Simulation summary

orthorhombic SrBr2 (strontium dibromide) (Pnma, no. 62), (100) surface by r2SCAN meta-GGA => surface energy 0.15 J/m²